Calculated properties

| Crystal | Space group | Functional | ⟨ε2^inter⟩ (800–2500 nm) |
|---|---|---|---|
| Y6BiP2Te3 | C2/m | r2SCAN+rVV10 | 14 |
| Ti5Pt2C3 | R-3m | r²SCAN | 33 |
| tetragonal Au3 Fe1 Ti8 | P4/mmm, no. 123 | r²SCAN | 37 |
| hexagonal Ag6 Al1 Zn1 | P-6m2, no. 187 | r²SCAN | 37 |
| La2Pd3InSi4 | P-4m2 | r²SCAN | 23 |
| orthorhombic Al1 Ir5 Ta4 | Pmmm, no. 47 | r²SCAN | 28 |
| Sc2GaSb | Cmcm | r²SCAN | 20 |
| orthorhombic Mn3 Ru1 Ta4 | Pmmm, no. 47 | r²SCAN | 20 |